Computed values

Task: estimate the DFT (r2SCAN) result for a (0001) film of Ti (about 9 Å thick, with Nb for the outermost Ti).
Answer: work function 4.83 eV

Task: estimate the DFT (r2SCAN) result for the (010) surface of CoNiSi2 (Pmc21) (11.5 Å film).
Answer: near-Fermi-level density of states (DOS, window half-width ≈ 0.2 eV) 0.443 states/eV per atom